First-principles data

reaction Si2H6* → 2 SiH3* on Ni/Si-terminated NiSi(111) precovered with 1.9 (Cp) per nm², 1.54 nm² of surface per periodic cell by RPBE//rev-vdW-DF2 (remark: only an estimate, as no saddle converged) → Ea,rev (from separately adsorbed products) 2.10 eV, apparent activation energy relative to the gas-phase reactant 0.88 eV
Zr2Al2O7 with an amorphous structure, one N2 molecule, at one cell's bottleneck, in a ring of 1 Al, 3 Zr and 4 O atoms, centred 1.84 Å from the nearest atom of the undisturbed glass, closest contact N to O 2.18 Å, at the transition state by r²SCAN+rVV10 (remark: a learned potential made the glass; bonds of the glass change; for the intact gas, which may also react with the glass; the gas is partly an ion, which semilocal DFT favours; the barrier is only a lower bound for its path; a lower path may be missing) → Bader charge q_mol of the molecule -0.30 e, internuclear distance of the molecule's bond 1.131 Å, displacement of the most displaced atom of the amorphous host 0.76 Å, ΔE_strain of the amorphous host 1.60 eV, residual E_strain (gas removed) 0.16 eV
N2 on Mo(110) precovered with 1.7 ethylbenzene molecules per nm², 1.75 nm² cell, PhEt: ethylbenzene by RPBE//rev-vdW-DF2 (remark: the same calculation in rev-vdW-DF2 missed its lab check on clean surfaces; the search may have missed a lower arrangement of the layer) → ΔE_ads (negative for stable adsorption) -0.67 eV
aqueous cleavage of the Si-O bond of Si(CH=CH2)(CH3)2-OSiH3 (a cluster model of a silylated oxide or low-k film) by HF, 1 M etchant, 3 more waters treated explicitly, associative channel by ωB97M-V/C-PCM//B3LYP-D4 (remark: this method missed its lab check) → Gibbs free energy of activation ΔG‡ at 25 °C for the greatest climb from the reactants or any previously reached minimum 113.5 kJ/mol, log₁₀(k_TST/s⁻¹) per bond (25 °C, [etchant] = 1 M) -7.1